Calculated properties

Li3MgS8 (R-3) by r2SCAN → ρ_calc 2.23 g/cm^3, energy above the convex hull of competing phases 168 meV atom⁻¹, cohesive energy 3.17 eV per atom, total density of states (TDOS) at EF 0.61 per eV per atom
SrTa2O6 (P-31m) by r2SCAN → ρ_calc 6.98 g/cm^3, energy above the convex hull of competing phases 36 meV atom⁻¹, cohesive energy 7.12 eV per atom
Y3Zn2N4 (R-3m) by r2SCAN → ρ_calc 6.27 g/cm^3, energy above the convex hull of competing phases 130 meV atom⁻¹, cohesive energy 5.03 eV per atom, total density of states (TDOS) at EF 0.13 per eV per atom
SnSO4 (Pnma) by r2SCAN → ρ_calc 3.99 g/cm^3, energy above the convex hull of competing phases 45 meV atom⁻¹, cohesive energy 4.39 eV per atom [observed: density = 4.15 g/cm³ (orthorhombic, 298 K)]
GaHf₃Zr₃TaO₁₆ (P1) by r2SCAN → ρ_calc 8.28 g/cm^3, cohesive energy 7.30 eV per atom
LiPdH₂ (P4/mmm) by r2SCAN → ρ_calc 5.41 g/cm^3, energy above the convex hull of competing phases 9 meV atom⁻¹, cohesive energy 2.97 eV per atom, total density of states (TDOS) at EF 0.11 per eV per atom
FePtAl2 (P4/mmm), no spin by r2SCAN → ρ_calc 9.84 g/cm^3, cohesive energy 5.02 eV per atom, total density of states (TDOS) at EF 0.169 per eV per atom
Ru16Ge7Si9 (R3) by r2SCAN → ρ_calc 9.09 g/cm^3, energy above the convex hull of competing phases 14 meV atom⁻¹, cohesive energy 5.79 eV per atom
Mg3Ta3W2Au4 (P4mm) by r2SCAN → ρ_calc 14.16 g/cm^3, energy above the convex hull of competing phases 24 meV atom⁻¹, cohesive energy 5.24 eV per atom, total density of states (TDOS) at EF 0.39 per eV per atom
MnCoAl2 (I4/mmm) by r2SCAN → ρ_calc 5.57 g/cm^3, energy above the convex hull of competing phases 80 meV atom⁻¹, cohesive energy 4.13 eV per atom, total density of states (TDOS) at EF 0.40 per eV per atom
Cs₂WSe₄ (Pnma) by r2SCAN+rVV10 → ρ_calc 5.03 g/cm^3, energy above the convex hull of competing phases -96 meV atom⁻¹, cohesive energy 4.01 eV per atom
Pt₄IrSe₄ (P2₁/c) by r2SCAN → ρ_calc 12.73 g/cm^3, energy above the convex hull of competing phases 94 meV atom⁻¹, cohesive energy 4.70 eV per atom, total density of states (TDOS) at EF 0.45 per eV per atom